Relaxed structures from a DFT study of the In vacancy at the In core of the Lomer edge dislocation in InP (F-43m)

They can include metastable forms and reference structures, such as a clean host or a free molecule. Learned potentials proposed many of the starting structures, and made any amorphous part.

The defect in the dipole's cell (In279P280, charge +3), relaxed in r2SCAN:
559
Lattice="20.6708 -20.9767 -2.0937 20.6722 20.9767 2.0832 0 0 16.707" pbc="T T T"
P 11.051 -5.409 -0.267
In 9.009 -6.912 -0.058
In 13.118 -6.899 -0.068
In 12.436 -1.366 -0.057
In 20.698 -18.756 -0.004
P 22.86 -17.256 -0.009
P 18.726 -17.203 -0.005
In 21.266 -12.774 -0.005
In 25.401 -12.799 -0.005
In 17.211 -12.649 0.001
In 13.139 -12.466 -0.002
P 23.349 -11.263 -0.006
P 27.556 -11.345 -0.007
P 19.284 -11.204 -0.003
P 11.024 -11.115 0.004
P 15.228 -11.1 0.004
In 17.228 -6.856 0
In 21.21 -6.74 -0.008
In 25.36 -6.733 -0.007
In 29.585 -6.648 -0.007
In 33.808 -6.65 -0.008
P 15.14 -5.452 0.016
P 6.981 -5.441 0.044
P 19.127 -5.22 -0.009
P 23.236 -5.22 -0.007
P 27.415 -5.173 -0.007
P 35.981 -5.175 -0.009
P 31.697 -5.06 -0.007
In 1.562 -0.758 0.008
In 16.322 -0.849 0.007
In 20.477 -0.768 -0.004
In 24.685 -0.735 -0.006
In 38.7 -0.734 -0.009
In 28.968 -0.649 -0.008
In 34.42 -0.648 -0.009
In 5.711 -0.832 0.053
In 9.73 -1.035 0.229
P 13.085 -8.269 2.046
In 11.007 -4.126 2.017
P 20.223 -20.199 2.084
In 23.123 -15.779 2.082
In 19 -15.739 2.086
P 25.286 -14.318 2.079
P 21.11 -14.249 2.082
P 17.113 -14.076 2.09
In 19.302 -9.762 2.086
In 23.367 -9.76 2.082
In 27.55 -9.792 2.082
In 11.03 -9.703 2.079
In 15.194 -9.661 2.066
P 8.963 -8.277 2.051
P 17.271 -8.259 2.089
P 25.451 -8.255 2.081
P 21.312 -8.219 2.08
P 29.623 -8.205 2.081
In 7.008 -3.994 2.132
In 15.01 -4.027 2.098
In 18.913 -3.769 2.087
In 23.023 -3.739 2.084
In 27.265 -3.662 2.082
In 36.12 -3.663 2.08
In 31.693 -3.509 2.081
P 9.05 -2.59 2.086
P 12.97 -2.609 2.081
P 5.219 -2.268 2.111
P 16.794 -2.28 2.088
P 20.884 -2.218 2.084
P 25.048 -2.204 2.083
P 38.336 -2.203 2.079
P 29.365 -2.115 2.081
P 34.023 -2.114 2.079
In 8.516 2.04 2.111
In 13.516 1.969 2.073
In 4.207 2.189 2.092
In 17.831 2.178 2.083
In 22.014 2.214 2.083
In 26.104 2.248 2.082
In 37.284 2.251 2.079
In 29.918 2.754 2.081
In 33.471 2.757 2.081
P 11.016 3.205 2.082
P 6.464 3.608 2.077
P 15.558 3.575 2.067
P 19.85 3.713 2.08
P 23.988 3.769 2.082
P 27.811 4.069 2.082
P 35.577 4.072 2.08
P 31.693 4.47 2.082
In 8.947 8.024 2.09
In 13.1 8.017 2.087
In 17.316 8.166 2.084
In 21.454 8.199 2.082
In 25.509 8.322 2.085
In 29.585 8.507 2.083
P 11.025 9.611 2.086
P 15.164 9.627 2.084
P 19.369 9.707 2.083
P 23.44 9.774 2.081
P 27.492 9.873 2.087
In 25.524 14.126 2.084
In 17.364 14.239 2.083
In 21.52 14.233 2.08
P 19.494 15.754 2.083
P 23.617 15.757 2.079
P 11.019 -5.524 4.124
In 27.53 11.306 4.149
In 20.694 -18.753 4.174
P 22.854 -17.251 4.171
P 18.722 -17.2 4.176
In 21.262 -12.774 4.171
In 25.4 -12.805 4.169
In 17.192 -12.626 4.167
In 13.133 -12.447 4.172
P 23.348 -11.266 4.169
P 27.555 -11.348 4.169
P 19.28 -11.202 4.174
P 11.023 -11.087 4.172
P 15.212 -11.065 4.159
In 8.956 -6.917 4.172
In 13.095 -6.909 4.167
In 17.206 -6.836 4.174
In 21.213 -6.745 4.171
In 25.363 -6.736 4.17
In 33.802 -6.651 4.168
In 29.584 -6.649 4.169
P 6.93 -5.444 4.181
P 15.118 -5.441 4.178
P 19.134 -5.229 4.173
P 23.241 -5.225 4.17
P 27.417 -5.175 4.169
P 35.97 -5.176 4.167
P 31.694 -5.06 4.168
In 9.665 -1.217 4.199
In 12.401 -1.235 4.181
In 1.552 -0.759 4.181
In 5.709 -0.825 4.196
In 16.339 -0.845 4.178
In 20.49 -0.764 4.174
In 24.692 -0.734 4.172
In 38.693 -0.733 4.168
In 28.97 -0.648 4.17
In 34.417 -0.647 4.168
P 7.94 0.609 4.174
P 14.109 0.601 4.171
P 3.743 0.747 4.179
P 18.298 0.739 4.172
P 22.491 0.774 4.172
P 26.703 0.831 4.172
P 36.685 0.833 4.168
P 30.578 1.377 4.17
P 32.811 1.379 4.17
In 11.022 4.814 4.179
In 6.662 5.108 4.177
In 15.378 5.083 4.163
In 19.592 5.189 4.17
In 23.715 5.233 4.172
In 27.697 5.499 4.171
In 35.692 5.502 4.17
In 31.695 5.819 4.171
P 8.924 6.444 4.173
P 13.123 6.437 4.171
P 17.424 6.645 4.166
P 21.605 6.725 4.17
P 25.603 6.897 4.174
P 29.59 7.13 4.174
P 33.798 7.132 4.173
In 11.025 11.175 4.175
In 15.168 11.178 4.173
In 19.351 11.209 4.171
In 23.423 11.219 4.167
P 17.27 12.718 4.171
P 25.461 12.725 4.173
P 13.099 12.771 4.173
P 21.409 12.755 4.168
In 19.685 17.236 4.175
In 23.782 17.205 4.182
P 21.821 18.763 4.173
P 27.503 9.906 6.243
P 20.223 -20.202 6.26
In 23.12 -15.778 6.26
In 18.989 -15.725 6.261
P 25.283 -14.316 6.261
P 21.107 -14.247 6.261
P 17.103 -14.056 6.262
In 19.302 -9.755 6.26
In 23.369 -9.762 6.257
In 27.551 -9.793 6.256
In 11.024 -9.692 6.262
In 15.212 -9.682 6.261
P 8.928 -8.312 6.263
P 13.11 -8.303 6.262
P 17.272 -8.254 6.261
P 25.453 -8.256 6.258
P 21.317 -8.222 6.259
P 29.623 -8.205 6.257
In 11.025 -4.14 6.262
In 7.042 -4.014 6.263
In 15.005 -4.019 6.261
In 18.917 -3.767 6.26
In 23.027 -3.741 6.259
In 27.267 -3.663 6.258
In 36.119 -3.664 6.256
In 31.693 -3.51 6.257
P 9.07 -2.598 6.262
P 12.976 -2.601 6.262
P 5.243 -2.28 6.264
P 16.801 -2.281 6.261
P 20.89 -2.219 6.26
P 25.051 -2.206 6.259
P 38.335 -2.205 6.255
P 29.366 -2.116 6.258
P 34.022 -2.115 6.256
In 8.515 2.021 6.263
In 13.536 2.005 6.262
In 4.204 2.199 6.265
In 17.84 2.184 6.261
In 22.02 2.219 6.262
In 26.106 2.251 6.261
In 37.281 2.254 6.257
In 29.918 2.757 6.259
In 33.47 2.759 6.259
P 11.022 3.205 6.263
P 6.465 3.607 6.263
P 15.58 3.598 6.262
P 19.859 3.719 6.261
P 23.993 3.774 6.264
P 27.812 4.073 6.262
P 35.575 4.075 6.26
P 31.693 4.473 6.261
In 8.946 8.017 6.262
In 13.101 8.01 6.261
In 17.312 8.155 6.259
In 21.456 8.2 6.257
In 25.524 8.344 6.252
In 29.587 8.528 6.255
P 11.025 9.606 6.262
P 15.163 9.622 6.26
P 19.364 9.701 6.258
P 23.44 9.777 6.256
In 25.511 14.142 6.263
In 17.351 14.236 6.261
In 21.498 14.226 6.261
P 19.473 15.749 6.26
P 23.579 15.744 6.264
In 20.696 -18.755 8.345
P 22.86 -17.256 8.35
P 18.724 -17.201 8.345
In 21.261 -12.771 8.348
In 25.398 -12.798 8.345
P 23.346 -11.262 8.348
P 27.554 -11.344 8.346
P 19.279 -11.2 8.348
In 17.206 -6.836 8.347
In 21.213 -6.745 8.348
In 25.363 -6.736 8.346
In 33.802 -6.651 8.344
In 29.584 -6.649 8.345
P 6.93 -5.443 8.345
P 15.118 -5.441 8.345
P 19.134 -5.229 8.347
P 23.241 -5.225 8.347
P 27.417 -5.175 8.346
P 35.97 -5.176 8.344
P 31.694 -5.06 8.345
In 9.665 -1.217 8.325
In 12.402 -1.235 8.343
In 1.553 -0.761 8.349
In 5.709 -0.825 8.332
In 16.338 -0.845 8.343
In 20.489 -0.765 8.347
In 24.692 -0.735 8.347
In 38.693 -0.734 8.343
In 28.97 -0.649 8.346
In 34.417 -0.649 8.345
P 3.743 0.747 8.35
P 18.298 0.739 8.349
P 22.49 0.772 8.348
P 26.703 0.829 8.348
P 36.684 0.831 8.344
P 30.578 1.375 8.345
P 32.811 1.376 8.345
In 11.022 4.815 8.345
In 6.661 5.11 8.35
In 23.725 5.247 8.348
In 27.7 5.51 8.347
In 35.689 5.512 8.345
In 31.694 5.829 8.346
P 21.608 6.729 8.35
P 25.611 6.918 8.347
P 29.591 7.145 8.346
P 33.796 7.145 8.345
In 11.023 11.174 8.349
In 15.164 11.176 8.348
In 19.342 11.204 8.347
In 23.413 11.218 8.347
In 27.502 11.286 8.346
P 17.262 12.715 8.348
P 21.395 12.748 8.347
P 25.444 12.721 8.346
P 13.095 12.77 8.349
In 19.686 17.235 8.348
In 23.796 17.214 8.347
P 21.823 18.759 8.348
In 17.191 -12.625 8.355
In 13.133 -12.446 8.352
P 11.023 -11.086 8.353
P 15.212 -11.065 8.364
In 8.956 -6.917 8.353
In 13.095 -6.909 8.356
P 11.019 -5.524 8.4
P 7.94 0.609 8.352
P 14.109 0.601 8.352
In 15.38 5.084 8.359
In 19.595 5.192 8.351
P 8.923 6.445 8.352
P 13.124 6.439 8.353
P 17.426 6.647 8.355
P 20.231 -20.202 10.437
In 23.124 -15.777 10.435
In 19 -15.738 10.434
P 25.282 -14.31 10.435
P 21.11 -14.248 10.436
P 17.113 -14.075 10.432
In 19.301 -9.761 10.436
In 23.366 -9.758 10.436
In 27.55 -9.791 10.434
In 11.03 -9.702 10.445
P 17.271 -8.259 10.433
P 25.451 -8.254 10.436
P 21.311 -8.218 10.439
P 29.623 -8.203 10.434
In 7.008 -3.994 10.394
In 15.01 -4.027 10.425
In 18.912 -3.769 10.433
In 23.023 -3.74 10.435
In 27.264 -3.663 10.434
In 36.12 -3.664 10.432
In 31.693 -3.51 10.433
P 9.05 -2.59 10.438
P 12.97 -2.609 10.444
P 5.219 -2.268 10.417
P 16.794 -2.28 10.433
P 20.884 -2.219 10.436
P 25.048 -2.206 10.435
P 38.336 -2.205 10.432
P 29.365 -2.116 10.435
P 34.023 -2.116 10.433
In 8.515 2.041 10.414
In 13.517 1.97 10.449
In 4.206 2.189 10.437
In 17.831 2.179 10.437
In 22.015 2.217 10.435
In 26.104 2.25 10.434
In 37.282 2.252 10.431
In 29.918 2.756 10.432
In 33.47 2.758 10.432
P 11.016 3.206 10.442
P 6.463 3.609 10.449
P 19.851 3.715 10.439
P 23.989 3.772 10.433
P 27.811 4.072 10.431
P 35.576 4.074 10.43
P 31.693 4.472 10.43
In 8.946 8.024 10.436
In 13.099 8.017 10.437
In 17.317 8.167 10.438
In 21.458 8.203 10.439
In 25.525 8.345 10.442
In 29.588 8.529 10.436
P 11.024 9.611 10.439
P 15.163 9.627 10.439
P 19.369 9.708 10.44
P 23.441 9.779 10.438
P 27.504 9.907 10.45
In 25.511 14.142 10.43
In 17.351 14.236 10.437
In 21.498 14.226 10.434
P 19.473 15.749 10.436
P 23.579 15.744 10.431
In 15.194 -9.661 10.457
P 8.963 -8.277 10.474
P 13.085 -8.268 10.477
In 11.007 -4.126 10.508
P 15.559 3.576 10.455
In 9.73 -1.034 12.294
In 20.701 -18.754 12.524
P 22.864 -17.255 12.524
P 18.727 -17.202 12.524
In 21.266 -12.774 12.524
In 25.4 -12.797 12.524
In 17.211 -12.648 12.521
In 13.139 -12.466 12.525
P 23.349 -11.262 12.524
P 27.555 -11.343 12.523
P 19.284 -11.204 12.524
P 11.024 -11.115 12.52
P 15.228 -11.1 12.518
In 17.227 -6.856 12.523
In 21.209 -6.74 12.528
In 25.36 -6.733 12.525
In 29.584 -6.648 12.523
In 33.808 -6.649 12.522
P 15.139 -5.451 12.507
P 6.981 -5.44 12.483
P 19.126 -5.221 12.529
P 23.236 -5.221 12.526
P 27.415 -5.173 12.524
P 35.98 -5.175 12.522
P 31.697 -5.06 12.522
In 1.562 -0.758 12.52
In 5.711 -0.832 12.475
In 16.323 -0.848 12.514
In 20.477 -0.767 12.523
In 24.685 -0.735 12.523
In 38.699 -0.734 12.519
In 28.968 -0.649 12.523
In 34.419 -0.648 12.521
P 3.756 0.742 12.535
P 18.28 0.733 12.53
P 22.48 0.77 12.525
P 26.698 0.828 12.523
P 36.69 0.831 12.52
P 30.578 1.376 12.521
P 32.811 1.377 12.521
In 11.019 4.83 12.518
In 6.66 5.124 12.527
In 15.381 5.101 12.525
In 19.592 5.193 12.525
In 23.715 5.234 12.522
In 27.697 5.499 12.521
In 35.692 5.503 12.519
In 31.695 5.819 12.519
P 13.122 6.446 12.527
P 8.922 6.455 12.527
P 17.428 6.655 12.527
P 21.606 6.726 12.526
P 25.603 6.898 12.519
P 29.59 7.13 12.517
P 33.798 7.132 12.516
In 11.024 11.177 12.527
In 15.168 11.18 12.527
In 19.353 11.213 12.527
In 23.424 11.22 12.527
In 27.531 11.306 12.544
P 17.27 12.72 12.527
P 25.462 12.726 12.521
P 13.098 12.772 12.527
P 21.411 12.757 12.528
In 19.685 17.235 12.522
In 23.782 17.205 12.513
P 21.822 18.762 12.522
In 9.008 -6.912 12.584
In 13.118 -6.899 12.592
In 12.437 -1.366 12.582
P 14.056 0.548 12.566
P 7.918 0.627 12.557
P 11.05 -5.409 12.791
P 20.232 -20.203 14.611
In 23.124 -15.777 14.613
In 19 -15.737 14.613
P 25.282 -14.31 14.612
P 21.111 -14.248 14.612
P 17.114 -14.073 14.614
In 19.311 -9.765 14.614
In 23.371 -9.76 14.613
In 27.552 -9.791 14.612
In 11.03 -9.742 14.616
In 15.244 -9.723 14.615
P 8.929 -8.361 14.616
P 13.127 -8.366 14.615
P 17.279 -8.264 14.615
P 25.453 -8.254 14.612
P 21.317 -8.22 14.613
P 29.624 -8.203 14.612
In 6.895 -4.204 14.617
P 10.819 -4.131 14.616
In 14.933 -4.112 14.615
In 18.831 -3.763 14.614
In 22.989 -3.737 14.613
In 27.253 -3.661 14.612
In 36.138 -3.663 14.61
In 31.695 -3.512 14.611
P 12.672 -2.926 14.616
P 16.654 -2.296 14.614
P 5.41 -2.241 14.617
P 20.824 -2.226 14.613
P 25.025 -2.208 14.612
P 38.368 -2.208 14.608
P 29.359 -2.118 14.611
P 34.033 -2.118 14.61
In 13.523 2.02 14.615
In 8.539 2.077 14.616
In 4.216 2.198 14.618
In 17.83 2.183 14.614
In 22.013 2.216 14.612
In 26.103 2.248 14.611
In 37.285 2.252 14.608
In 29.918 2.754 14.61
In 33.471 2.757 14.609
P 11.024 3.228 14.616
P 6.468 3.621 14.617
P 15.57 3.598 14.615
P 19.851 3.716 14.613
P 23.987 3.769 14.612
P 27.811 4.069 14.61
P 35.578 4.072 14.608
P 31.694 4.47 14.608
In 8.947 8.027 14.616
In 13.099 8.019 14.616
In 17.315 8.168 14.615
In 21.454 8.2 14.614
In 25.509 8.323 14.608
In 29.585 8.507 14.609
P 11.025 9.613 14.616
P 15.163 9.628 14.615
P 19.369 9.708 14.615
P 23.44 9.775 14.613
P 27.492 9.873 14.606
In 25.524 14.126 14.61
In 17.364 14.24 14.616
In 21.52 14.234 14.617
P 19.494 15.754 14.615
P 23.617 15.756 14.617
P 14.055 0.548 16.663
P 7.918 0.626 16.676
P 3.756 0.742 16.7
P 18.279 0.732 16.697
P 22.479 0.769 16.7
P 26.698 0.828 16.7
P 36.69 0.831 16.696
P 30.578 1.375 16.699
P 32.812 1.377 16.698
In 11.019 4.83 16.713
In 6.661 5.124 16.706
In 15.381 5.101 16.704
In 19.591 5.191 16.702
In 23.716 5.233 16.701
In 27.695 5.497 16.699
In 35.695 5.501 16.698
In 31.696 5.816 16.699
P 13.123 6.446 16.704
P 8.922 6.454 16.706
P 17.429 6.654 16.702
P 21.606 6.725 16.701
P 25.603 6.898 16.7
P 29.59 7.127 16.699
P 33.8 7.129 16.698
In 11.025 11.177 16.706
In 15.168 11.18 16.704
In 19.351 11.21 16.703
In 23.418 11.216 16.701
In 27.49 11.25 16.7
P 17.27 12.72 16.703
P 25.459 12.722 16.7
P 13.099 12.772 16.704
P 21.408 12.756 16.702
In 19.729 17.237 16.702
In 23.871 17.216 16.701
P 21.896 18.763 16.701
